Computed values

rorisite (CaClF) (P4/nmm), (103) surface plane, CaCl-terminated, with F beneath
functional: DFT (r2SCAN)
calculated gap at face: 5.32 eV

(101)-oriented Ba2 Sn1 surface (Pnma), BaSn-terminated, with Ba beneath
functional: DFT (r2SCAN)
calculated gap at face: 0.14 eV

(10-1)-oriented Ba1 Se2 surface (C2/c), Se-terminated, with Ba beneath
functional: r2SCAN+rVV10
calculated gap at face: 1.03 eV

LaSiO3F (P-62c), (10-12) surface, ending in F over SiO2
functional: DFT (r2SCAN)
calculated gap at face: 3.86 eV

(010)-oriented Ba1 Fe1 N2 surface (Cmce), Fe-terminated, with 2 N beneath
functional: DFT (r2SCAN)
calculated gap at face: 0.00 eV

(01-1)-oriented KC$_{6}$O$_{3}$NH$_{2}$Cl$_{2}$ surface (P-1), terminated by half a layer of Cl, with H beneath
functional: r2SCAN+rVV10
calculated gap at face: 1.50 eV

RuSbAs (Pmn21), (010) surface, ending in Sb over Ru
functional: DFT (r2SCAN)
calculated gap at face: 0.00 eV

(001)-oriented Mo8 O23 surface (P2/c), terminated by half a layer of O, with MoO, half a layer of O and 2 O beneath
functional: r2SCAN+U
calculated gap at face: 0.63 eV